SrPdAs in P-6m2, no. 187 / DFT (LDA) (remark: doubtful: the average over energy may be far from the value at the Fermi level itself, and can even change the other way) / density of states within about 0.2 eV of the Fermi energy: 0.510 states/eV per atom
YGe2 in I41/amd, +2% biaxial strain in the (001) plane, other dimensions held / DFT-PBEsol / density of states within about 0.2 eV of the Fermi energy: 0.341 states/eV per atom / energy relative to the unstrained structure: 9.390 meV/atom / average of the two in-plane principal stresses (tension taken as positive): 3.362 GPa